1. Cu substituting for Si at the Σ5 (001) twist grain boundary in diamond-cubic Si, charge 0, one solute atom per 1.48 nm²: GGA-PBEsol (remark: not checked against measurements) segregation energy from a substitutional site in bulk Si (negative if bound) (most stable site) -1.07 eV
2. amorphous In-Zn oxide (In:Zn = 1:1), Zn atom (bonded to 4 O; 3.93 Å from the defect) at an O vacancy (charge 0; the missing O was bonded to 3 In; nearest metals In at 1.8 Å, In at 1.9 Å, In at 2.7 Å, Zn at 3.0 Å and Zn at 3.3 Å): LAK on r2SCAN geometries (remark: such values missed their lab check; a learned potential made the glass) quadrupole coupling C_Q of ⁶⁷Zn -9.6 MHz
3. potassium–antimony neutral-atom pair in isolation, lowest electronic state found, relative to the separate atoms: scalar-relativistic r2SCAN (remark: not checked against measurements) interaction energy (0.25 Å apart) 10033.4 eV, interaction energy (0.3 Å apart) 6632.4 eV, interaction energy (0.35 Å apart) 4475.6 eV, interaction energy (0.4 Å apart) 3145.2 eV, interaction energy (0.45 Å apart) 2287.3 eV, interaction energy (0.5 Å apart) 1714.6 eV
4. elementary step COOH* + * → CO₂* + H* on TaSi₂(10-12) with Si termination: harmonic transition-state theory on r2SCAN+rVV10//rev-vdW-DF2 (remark: the same calculation in rev-vdW-DF2 missed its lab check on barriers) log10 of the forward rate constant in s⁻¹ (200 °C) 6.2, log10 of the forward rate constant in s⁻¹ (300 °C) 7.4, log10 of the forward rate constant in s⁻¹ (400 °C) 8.3